{"formula": "CdPbSeTe", "sg": "#156", "xc": "DFT (PBEsol)", "effective mass of electrons [m₀]": 0.16}
{"formula": "ferroelectric LiNbO3", "sg": "R3c", "case": "-2% uniaxial strain along [11-20]", "xc": "DFT (PBEsol)", "remark": "doubtful", "effective mass of electrons [m₀]": 1.20}
{"formula": "Sn5Ge3O8", "sg": "Cm", "xc": "r2SCAN+rVV10", "effective mass of electrons [m₀]": 0.41}
{"formula": "carborundum (SiC)", "sg": "#187", "case": "+2% [1-100] uniaxial strain", "xc": "GFN1-xTB (tight binding)", "effective mass of electrons [m₀]": 0.85, "experimental value": "unstrained SiC (α, P63mc): electron mass = 0.6 m_e (averaged effective mass)"}
{"formula": "lead(II) titanate (PbTiO3)", "sg": "#221", "case": "using the PbSnO3 cell parameters", "xc": "DFT (PBE)", "remark": "doubtful", "effective mass of electrons [m₀]": 0.77}
{"formula": "SnGe3SSe3", "sg": "#6", "xc": "DFT-LDA", "effective mass of electrons [m₀]": 0.37}
{"formula": "CsPt2S3", "sg": "R-3m", "xc": "LAK", "effective mass of electrons [m₀]": 0.53}
{"formula": "magnesium orthogermanate (Mg2GeO4)", "sg": "#164", "case": "(0001) plane strained biaxially by +1%", "xc": "r2SCAN meta-GGA", "effective mass of electrons [m₀]": 0.39}
{"formula": "K2Sn2Se5", "sg": "C2/c", "case": "at 4.5 GPa", "xc": "DFT-LDA", "effective mass of electrons [m₀]": 0.33}
{"formula": "Sr2CaF6", "sg": "Immm", "case": "at 10 GPa", "xc": "r2SCAN meta-GGA", "effective mass of electrons [m₀]": 0.54}
{"formula": "ZrHfO4", "sg": "#123", "case": "using the ZrTiO4 cell parameters", "xc": "DFT (PBE)", "effective mass of electrons [m₀]": 0.80}
{"formula": "ZrSi5N8", "sg": "#6", "xc": "AM05", "effective mass of electrons [m₀]": 1.11}
{"formula": "beta-lithium orthoarsenate", "xc": "DFT (PBE)", "effective mass of electrons [m₀]": 0.61}
{"formula": "Sc3InAlN5", "sg": "#160", "case": "(0001) plane strained biaxially by +3%", "xc": "DFT (PBEsol)", "effective mass of electrons [m₀]": 0.40}
{"formula": "Al8AsPSb6", "sg": "#38", "case": "shear strain of +5.4% between the [001] and [100] directions", "xc": "mBJ", "effective mass of electrons [m₀]": 0.26}
{"formula": "Cs3Cl2Br", "sg": "#71", "case": "-2.4% [100] uniaxial strain", "xc": "vdW-DF-cx", "effective mass of electrons [m₀]": 0.39}
{"formula": "BaSrZr2O6", "sg": "#123", "case": "(001) plane strained biaxially by -1.5%", "xc": "DFT (PBEsol)", "effective mass of electrons [m₀]": 0.48}
{"formula": "Li2Bi2Se3S", "sg": "#44", "xc": "DFT (PBE)", "effective mass of electrons [m₀]": 0.10}
{"formula": "Be3MgS2Te2", "sg": "R3m", "xc": "PBEsol+D3(BJ)", "effective mass of electrons [m₀]": 0.40}
{"formula": "MgZnSiGeO6", "sg": "#146", "case": "(0001) plane strained biaxially by +1.5%", "xc": "DFT (PBE)", "effective mass of electrons [m₀]": 0.31}
{"formula": "rock-salt caesium fluoride", "case": "under 2 GPa pressure", "xc": "r2SCAN+rVV10", "effective mass of electrons [m₀]": 0.56}
{"formula": "CsRbGe2Br6", "sg": "#6", "xc": "DFT (PBEsol)", "effective mass of electrons [m₀]": 0.57}
{"formula": "GeBi3SbTe7", "sg": "#156", "xc": "rev-vdW-DF2", "effective mass of electrons [m₀]": 0.11}
{"formula": "PZT 60/40 (Pb5Zr3Ti2O15)", "sg": "#160", "case": "(0001) plane strained biaxially by +2.4%, remaining dimensions unchanged", "xc": "DFT (PBE)", "effective mass of electrons [m₀]": 1.23}
{"formula": "Ruddlesden-Popper Sr2ZrO4", "case": "-0.8% [001] uniaxial strain", "xc": "GLLB-SC", "remark": "doubtful", "effective mass of electrons [m₀]": 0.62}
{"formula": "InGaAl6N8", "sg": "#6", "xc": "DFT (PBEsol)", "effective mass of electrons [m₀]": 0.27}
{"formula": "K2Na2OCl2", "sg": "#139", "xc": "DFT (PBEsol)", "effective mass of electrons [m₀]": 0.44}
{"formula": "La2Sc2InGa2N7", "sg": "#44", "case": "using the Y2Sc2InGa2N7 cell parameters", "xc": "r2SCAN meta-GGA", "effective mass of electrons [m₀]": 0.90}
{"formula": "Pb5Se4Te", "sg": "#12", "xc": "DFT (PBEsol)", "remark": "doubtful: the gap is so narrow that the bands may be inverted", "effective mass of electrons [m₀]": 0.10}
{"formula": "CsCl-type rubidium bromide", "sg": "#221", "case": "[110] axis strained by +2.25%, remaining dimensions unchanged", "xc": "DFT (PBE)", "effective mass of electrons [m₀]": 0.33}
{"formula": "In2Sc3N5", "sg": "#71", "xc": "DFT (PBEsol)", "remark": "doubtful", "effective mass of electrons [m₀]": 0.46}
{"formula": "Pb3CdS4", "sg": "R-3m", "xc": "DFT-LDA", "remark": "doubtful", "effective mass of electrons [m₀]": 0.23}